First-principles data

Formula & Symmetry & Method & Result \\
\hline
Rb$_2$BaOsO$_4$ & I$\bar{4}$, no. 82 & DFT (r2SCAN) & Os–O nearest-neighbor distance 1.89 Å; Rb–O nearest-neighbor distance 2.69 Å; Ba–O nearest-neighbor distance 2.83 Å \\
Ti2Rh5Al & Pbam & DFT (r2SCAN) & Rh–Al nearest-neighbor distance 2.51 Å; Ti–Rh nearest-neighbor distance 2.62 Å \\
ordered Rb$_{1.5}$K$_{0.5}$CO$_3$ & P$\bar{3}$m1, no. 164 & DFT (r2SCAN) & C–O nearest-neighbor distance 1.29 Å; K–O nearest-neighbor distance 2.68 Å; Rb–O nearest-neighbor distance 2.84 Å \\
La4Au5Zn3 & Pm & DFT (r2SCAN) & Au–Zn nearest-neighbor distance 2.60 Å; minimum Au–Au interatomic distance 2.81 Å; La–Au nearest-neighbor distance 3.15 Å; La–Zn nearest-neighbor distance 3.19 Å \\
CaGd$_2$S$_2$F$_4$ & I4/mmm, no. 139 & DFT (r2SCAN) & Ca–F nearest-neighbor distance 2.34 Å; Gd–F nearest-neighbor distance 2.49 Å; Gd–S nearest-neighbor distance 2.85 Å \\
C$_{32}$H$_{30}$Fe$_2$N$_4$O$_2$ & P$\bar{1}$, no. 2 & r2SCAN+rVV10 & H–C nearest-neighbor distance 1.08 Å; C–O nearest-neighbor distance 1.21 Å; N–C nearest-neighbor distance 1.33 Å; minimum N–N interatomic distance 1.36 Å; minimum C–C interatomic distance 1.37 Å; Fe–C nearest-neighbor distance 2.02 Å \\
K$_3$AcSc$_2$Te$_6$ & C2/m, no. 12 & r2SCAN+rVV10 & Sc–Te nearest-neighbor distance 2.98 Å; Ac–Te nearest-neighbor distance 3.27 Å; K–Te nearest-neighbor distance 3.35 Å \\
Nb2MoB2 & P4/mbm & DFT (r2SCAN) & minimum B–B interatomic distance 1.87 Å; Nb–B nearest-neighbor distance 2.44 Å; Mo–B nearest-neighbor distance 2.48 Å \\
Ca$_3$Pd$_4$Zn$_2$ & C2/m, no. 12 & DFT (r2SCAN) & Pd–Zn nearest-neighbor distance 2.54 Å; Ca–Pd nearest-neighbor distance 2.90 Å \\
LaNiAs$_2$ & Cmcm, no. 63 & DFT (r2SCAN) & Ni–As nearest-neighbor distance 2.37 Å; La–As nearest-neighbor distance 3.11 Å \\
Ba$_2$SrIr$_3$O$_{12}$ & Cm, no. 8 & DFT (r2SCAN) & Ir–O nearest-neighbor distance 1.78 Å; Ba–O nearest-neighbor distance 2.56 Å; Sr–O nearest-neighbor distance 2.59 Å \\
Rb$_2$TeCl$_4$F$_2$ & C2/m, no. 12 & r2SCAN+rVV10 & Te–F nearest-neighbor distance 2.05 Å; Te–Cl nearest-neighbor distance 2.57 Å; Rb–F nearest-neighbor distance 2.80 Å \\